Computed values

Compound, Space group, System, expt., Functional, Bulk modulus [GPa]
BBe8LiNi2, R3m, -, -, r2SCAN, 141
Au8Y, P-31m, -, -, r2SCAN, 131
CsNaPbO3, C2/c, -, -, r2SCAN+rVV10, 54
Pt5SiZn, P4/mmm, -, -, r2SCAN, 227
Zn2VO4, Imma, -, -, PBE, 158
MnCrO4 (manganese chromate), Cmmm, -, -, PBE, 223
BaBe2N2, P4/mbm, -, -, r2SCAN+rVV10, 107
Ni2ScTi, Fm-3m, -, -, r2SCAN, 135
IrSiTa, Pnma, -, -, PBE, 259
CuO, P42/mmc, -, -, r2SCAN+rVV10, 172
AgI3Zn, Cm, -, -, r2SCAN+rVV10, 19
Be2CSi2Th3, R-3m, -, -, r2SCAN, 123
BeHfO3, R-3c, -, -, r2SCAN, 222
Br3HgIK2, P2_1, -, -, r2SCAN+rVV10, 13
BRe3Si2Ti3, P-62m, no spin, -, r2SCAN, 246
HgMg2Sb2, P3m1, -, -, r2SCAN+rVV10, 47
LuPt, Pm-3m, -, -, PBE, 124
CsO4Tl2V, P2_1/m, -, -, r2SCAN+rVV10, 23
AuLuSi, P-6m2, -, -, r2SCAN, 95
B10C3Gd2Hf5, Cmmm, -, -, r2SCAN, 215
CuAl2-type NiZr2, -, -, "bulk modulus 119 GPa (CuAl2 type (C16), extrapolated to 0 K)", PBE, 120
UO3 (uranium trioxide), Cmmm, -, -, r2SCAN, 89
MnCo3, Fm-3m, -, -, r2SCAN, 185
KZnBi2, I4/mmm, -, -, r2SCAN, 24
LaRu2Si2, I4/mmm, -, -, PBE, 123
ThOs2B2, Fddd, -, -, r2SCAN, 223
CdNi2Ti, Fm-3m, -, -, r2SCAN, 161
KTe6Zr3, R-3, -, -, r2SCAN+rVV10, 21
LaF3 (lanthanum fluoride), P6_3/mmc, -, LaF3 (phase not stated): bulk modulus 160.5 GPa (high-pressure phase), r2SCAN, 122
MgGa2SiN4, Pmn21, -, -, PBE, 173
BInLa3, Pm-3m, -, -, r2SCAN, 46
Cd2V2O7 (cadmium pyrovanadate), C2/m, -, -, r2SCAN+U, 96